Calculated properties

With HSE06 + spin-orbit coupling, we obtain for the CdS<sub>0.75</sub>Te<sub>0.25</sub>/In<sub>0.5</sub>Al<sub>0.1875</sub>Ga<sub>0.3125</sub>As interface, (110) orientation, at the in-plane lattice constant of Cd<sub>0.25</sub>Mg<sub>0.75</sub>Se (remark: this method failed a lab check: barrier for electrons) a conduction band offset of the second layer with respect to the first layer of -0.0550 eV.
With r2SCAN+rVV10 with HSE06 band edges, we obtain for SrTe(100) on a CrN(100) substrate a valence band offset of the film with respect to the substrate of -0.0679 eV and a conduction band offset of the film with respect to the substrate of 0.511 eV.
Calculations on TaNi<sub>3</sub>(001) deposited on Au(110), coincidence cell 4 with r2SCAN+rVV10 yield an interface separation energy of 3.55 J/m^2, a shortest nearest-neighbor distance across the interface of 2.47 Å and a work function difference (film minus the substrate) of -0.104 eV.
With r2SCAN+rVV10, we obtain for TbMg(100) deposited on BaCu<sub>2</sub>O<sub>2</sub>(001) (remark: this method failed a lab check: work of separation) an interface separation energy of 3.04 J/m^2.
With r2SCAN+rVV10, we obtain for ScAl<sub>3</sub>(100) deposited on Ca<sub>3</sub>PN(100), coincidence cell 2 (remark: this method failed a lab check: work of separation) an interface separation energy of 1.68 J/m^2.
Calculations on In(001) deposited on ScSb(100) with r2SCAN+rVV10 yield an interface separation energy of 0.797 J/m^2, a shortest nearest-neighbor distance across the interface of 2.94 Å and a work function difference (film minus the substrate) of -0.205 eV.
With r2SCAN+rVV10, we obtain for Zn(0001)/La<sub>2</sub>O<sub>3</sub>(0001) an interfacial separation of 2.53 Å.
Calculations on AlB2-type YSi<sub>2</sub>(10-10) deposited on Si<sub>3</sub>Ge(210) [diamond structure (310)], coincidence cell 4 with r2SCAN+rVV10 yield a shortest nearest-neighbor distance across the interface of 2.36 Å and an interface dipole of -0.0554 eV.
Calculations on Cd on SiGe(001) with r2SCAN meta-GGA yield an energy per unit interface area of 0.653 J/m^2.
With r2SCAN+rVV10 with HSE06 band edges, we obtain for Ca<sub>4</sub>P<sub>2</sub>O(001) on a Si(100) substrate, coincidence cell 3 a valence band offset of the film with respect to the substrate of -0.622 eV and a conduction band offset of the film with respect to the substrate of 0.298 eV.
With r2SCAN+rVV10, we obtain for Pd<sub>5</sub>B<sub>2</sub>(100) deposited on α-W(110) an interface separation energy of 4.43 J/m^2, a shortest nearest-neighbor distance across the interface of 2.24 Å and a work function difference (film minus the substrate) of -0.182 eV.
With r2SCAN+rVV10, we obtain for rhombohedral CuAlO<sub>2</sub>(01-12) deposited on MoSe<sub>2</sub>(0001) an interface separation energy of 0.469 J/m^2, a shortest nearest-neighbor distance across the interface of 3.04 Å and an interface dipole of 0.00590 eV.
With r2SCAN+rVV10 with HSE06 band edges, we obtain for the PrMg<sub>2</sub>(111)/InGaN<sub>2</sub>(100) [wurtzite (11-20)] interface (remark: this method failed a lab check: a barrier's change between two metals on one substrate; 4f levels left out) an electron injection barrier of 0.471 eV and a hole injection barrier of 1.12 eV.
With r2SCAN meta-GGA, we obtain for the (110) surface of VPd2 (space group Immm) a work function Φ of 4.56 eV.
Calculations on the orthorhombic AlOF (001) surface (space group Pmmn) with r2SCAN meta-GGA yield an ionization energy of 8.24 eV.
Calculations on Al(111) deposited on La<sub>2</sub>O<sub>2</sub>S(01-11) with r2SCAN+rVV10 yield a shortest nearest-neighbor distance across the interface of 1.85 Å and an interface dipole of 1.62 eV.